Compound & Symmetry & Case & Method & Result \\
\hline
tetragonal Al₂GaAs₂P & I4̄m2 & - & HSE06 & calculated smallest direct gap 2.210 eV \\
tetragonal Pd₂LaB₂C & I4/mmm & - & WC & mean atomic volume 13.2 Å³ per atom \\
orthorhombic Nb₄TeS & Imma & - & OFR2 & average DOS within approximately ±0.4 eV of the Fermi level 0.620 states/eV per atom \\
monoclinic TaTi₂Ge₃ & P2/m & - & PBEsol & mean Ge-site bond distance (CN = 12) 2.813 Å \\
hexagonal Ir₃BaB₂ & P6/mmm & - & PBEsol & mean atomic volume 14.0 Å³ per atom \\
trigonal Zr₃SSe₅ & P3m1 & (0001) plane strained biaxially by +1% & LDA & calculated electronic band gap 0.00 eV \\
LiTaRuSi & F-43m & - & PET-MAD-S 1.6+D3(BJ) (machine-learned potential) & mean atomic volume 13.4 Å³ per atom \\
monoclinic RbCsH₂Te₂ & Pm & - & DD-PBE0 & calculated electronic band gap 4.43 eV \\